DFT results

Compound, System, Functional, Remark, "log10 θ_eq of the intact molecule at 400 °C, neglecting reactions"
a-SiO2 with a surface OH coverage of 4.1 per nm², "MoO2Cl2 adsorbed on a full inhibitor layer of (dimethylamino)trimethylsilane (bound by SiMe3(NMe2) + H* → SiC3H9* + C2H7N; 2.8 per nm²), less one molecule per cell,, supercell area 1.45 nm², p_gas = 10 Pa", transition-state theory on HSE06-D3(BJ)//r2SCAN+rVV10, not checked against measurements; one patch of a glass that a learned potential made; the slab has a lower form; with estimated vibrations, -8.8